compound; symmetry; case; theory; calculated bandgap energy [eV]; experiment
hydrogen; Cmce; -; PBE0; 11.52; H2 (solid, P63/mmc): optical gap 10.9 eV (electronic excitation threshold at zero pressure)
Ta2ScYO8; P2; +1.5% biaxial strain in the (010) plane; DFT (LDA); 3.97; -
ordered In0.5Al0.5P; Cm; -; GW (G₀W₀@PBE); 2.17; In0.5Al0.5P (alloy, F-43m): smallest direct gap 2.61 eV (film, 6e+17 carriers per cm³, p-type cladding layer in laser structure, photoreflectance)
cubic SrSnO3; Pm-3m; -; WC; 1.29; SrSnO3 (Pnma): optical gap 3.88 eV (298 K, direct allowed transition, undoped, UV-visible absorption)